Q: What does DFT-HSE06 give for a Tc-for-Sn substitution (Tc_Sn) in cassiterite (SnO2) (charge 0, spin 3/2, about D2h symmetry, nucleus: Sn with 6 O at 2.06 to 2.07 Å, 3.19 Å from the atom with the most spin, mean of 2 alike) (remark: the isotropic part lacks core polarization)?
A: The a_iso(¹¹⁹Sn) is -179 MHz and the anisotropic part (A∥ − a)/2 of the ¹¹⁹Sn hyperfine interaction is -3.99 MHz.